Calculated properties

Calculations on P substituting for Sb in Ni9Zn2Sb (P4/mmm) (1 in 4) with r2SCAN+rVV10 yield a ΔE_sub of -0.48 eV.
Calculations on a (010) slab of Te2 Zr1 (C2/m) (film thickness 5.8 Å) with optB88-vdW yield a workfunction of 4.69 eV.
Calculations on the V_{Zn}^{0} defect (site 2 of 4) in S6 Se1 Zn7 (Imm2) (relative to the pure elements, supercell of 28 atoms) with r2SCAN+D3(BJ) yield a formation enthalpy of 4.64 eV.
With OFR2, we obtain for Ga1 Pb7 Sn1 (P312) a cell volume per atom of 28.6 Å^3/atom.
With DFT (PBEsol), we obtain for a vanadium atom occupying a Hf lattice site (site 1 of 3) in C6 Hf5 Sc1 (C2/m) (sublattice concentration 1/20) a density of states within about 0.4 eV of the Fermi energy of 0.209 states/eV per atom.
With SCAN, we obtain for the Sb_{Se} defect in ordered PbSe0.5Te0.5 (R3m) (sublattice concentration 1/7) (remark: doubtful) a total spin moment per cell of 0.454 μB and a maximum spin magnetic moment on a single atom of 0.063 μB.
Calculations on Zn5Cd3Hg2Se2Te8 (Pm) with PET-OMat-S (machine-learned potential) yield a formation energy from the elements of -0.42 eV/atom.
With BEEF-vdW, we obtain for a (11-20) slab of Au1 Ba2 I1 O2 (R-3m) (film thickness 8.7 Å) an electron affinity of 2.27 eV.